{"compound": "charge-compensated Ca-doped tetragonal Hf0.5Zr0.5O2 (P42/nmc) with Ca on 3.12% of cation sites and vacancies on 1.56% of O sites", "system": "coherent with the (111) plane of the polar phase at -1% biaxial strain, in its own most stable orientation, one SQS supercell (Zr16Hf15CaO63)", "method": "r2SCAN", "remark": "the same calculation in r2SCAN+rVV10 missed its lab check; the tetragonal cell is distorted, and is tetragonal only on average", "mean strain-clamped static permittivity, electronic plus ionic": 32.4, "clamped static out-of-plane κ for a fourfold axis about 55° to the film normal": 30.0, "lowest principal clamped static permittivity ε^S": 21.8, "middle principal static relative permittivity at fixed strain": 33.1, "highest principal static relative permittivity at constant strain": 42.2}
{"compound": "tetragonal polymorph of Hf0.5Zr0.5O2 (P42/nmc) with 9.38% of its cation sites taken by Y and 9.38% by P", "system": "fully relaxed Hf13Zr13Y3P3O64 supercell, one special quasi-random structure", "method": "LDA", "remark": "the same calculation in r2SCAN+rVV10 missed its lab check", "mean strain-clamped static permittivity, electronic plus ionic": 31.6, "lowest principal clamped static permittivity ε^S": 23.1, "middle principal static relative permittivity at fixed strain": 29.8, "highest principal static relative permittivity at constant strain": 42.1}
{"compound": "Hf0.5Zr0.5O2 (T phase, P42/nmc symmetry)", "system": "coherent with the (111) plane of the polar phase at -3% biaxial strain, in its own most stable orientation, one SQS supercell (Hf16Zr16O64)", "method": "LDA", "remark": "the same calculation in r2SCAN+rVV10 missed its lab check; the tetragonal cell is distorted, and is tetragonal only on average", "mean strain-clamped static permittivity, electronic plus ionic": 21.8, "clamped static out-of-plane κ for a fourfold axis about 55° to the film normal": 15.2, "lowest principal clamped static permittivity ε^S": 14.5, "middle principal static relative permittivity at fixed strain": 17.9, "highest principal static relative permittivity at constant strain": 33.0}
{"compound": "(001) MgO/CaO superlattice in the rock-salt structure", "system": "1 and 1 cation planes in turn, stress-free, space group P4/mmm, pseudocubic axes a ≤ b, single domain at 0 K and fixed strain", "method": "LDA", "remark": "not checked against measurements; r2SCAN+rVV10 misses the rise in permittivity seen in real (Be,Mg)O films", "orientationally averaged static dielectric constant": 31.6, "zero-frequency relative permittivity along the layer normal": 36.6, "zero-frequency relative permittivity along a": 29.1, "static permittivity εb": 29.1, "static εr along c": 36.6}